First-principles data

alpha-Al2O3 in R-3c, Cl on O's site next to interstitial O, charge 0, spin 1/2, about C1 symmetry, nucleus: Cl with 4 Al at 2.16 to 2.31 Å, part of the defect, 3.12 Å from the atom with the most spin; DFT-HSE06 (remark: this charge is never the stable one; the isotropic part lacks core polarization; in a test radical the isotropic part was over 25% off the all-electron value); isotropic ³⁵Cl hyperfine coupling a -2.84 MHz; axial ³⁵Cl hyperfine coupling b (A∥ = a + 2b) 0.15 MHz
monoclinic Ga2O3, Cl_{O}–Fe_{Ga} complex, charge +1, spin 5/2, on the O site with 3 Ga at a mean 1.91 Å and the Ga site with 6 O at a mean 2.00 Å, about C1 symmetry, nucleus: Cl with 2 Ga at 2.27 to 2.40 Å and 1 Fe at 2.40 Å, part of the defect, 2.4 Å from the atom with the most spin; DFT-HSE06 (remark: the isotropic part lacks core polarization; in a test radical the isotropic part was over 25% off the all-electron value); isotropic ³⁵Cl hyperfine coupling a 7.37 MHz; axial ³⁵Cl hyperfine coupling b (A∥ = a + 2b) 2.48 MHz